Calculated properties

DFT (r2SCAN) predicts that Y6WO12 [R-3] (remark: doubtful) has a mean electron effective mass of 6.10 m_e.